| crystal | space group | case | experiment | functional | remark | result |
|---|---|---|---|---|---|---|
| tetragonal Al3FeMn2 | P4/mmm | [001]–[110] shear strain: +2.25% | - | SevenNet-0 (machine-learned potential) | - | strain energy Es 2.036 meV atom⁻¹; τ 2.359 GPa |
| Al4TiSnO10 | Amm2 | - | - | HSE06 | without LO-TO splitting | top zone-centre optical mode 892 cm⁻¹ |
| orthorhombic C2N2Nb3Zr | Pmmm | - | - | TM | doubtful: it includes the strain energy of another functional's geometry | formation energy per atom -1.07 eV/atom |
| monoclinic Mo2S5SeSn | Cm | (001) biaxial strain, ε∥ = -3%, ε⊥ = 0 | - | r²SCAN+rVV10 | doubtful | strain energy Es 15.25 meV atom⁻¹ |
| monoclinic Al8CaCdO14 | C2 | - | - | r²SCAN+D4 | doubtful | harmonic average of the effective mass of holes over crystal directions 1.620 m0 |
| NaCaCO3F | P-6m2 | - | - | G0W0+BSE | - | EB of the lowest-lying direct exciton 1.915 eV; refractive index at 589 nm including excitonic effects 1.566 |
| scheelite-type AgO4Tc | I4_1/a | - | - | PBEsol | - | elastic stiffness c33 72.81 GPa; elastic stiffness c44 9.54 GPa; Poisson's ratio (Hill) 0.399; longitudinal wave velocity of the polycrystalline aggregate 3.407 km s⁻¹; isotropic aggregate VS 1.399 km s⁻¹; Debye characteristic temperature from elastic data 200.2 K |
| InAl2As3 | I-4m2 | on the lattice of InAl2P3 | - | HSE06 | - | theoretical band gap 1.87 eV |
| orthorhombic BaF6Pb2 | Immm | external pressure of 2.5 GPa | - | HSE06 | - | theoretical lowest direct bandgap 6.291 eV |
| rhombohedral OZn | R3m | - | OZn (P63mc): density 5.61 g/cm³ (bulk) | r²SCAN | - | lattice constant a 3.231 Å; c-axis length 39.17 Å; ρ_calc 5.723 g/cm³; mean NN distance 1.971 Å |
| rhombohedral Al5Bi4In2P3 | R3m | - | - | LDA | - | atomic volume 27.5 Å³ per atom |
| rhombohedral AuBiS2 | R-3m | biaxially strained by +0.75% in the (0001) plane | - | PET-OMat-S (machine-learned potential) | - | atomic volume 29.9 Å³ per atom |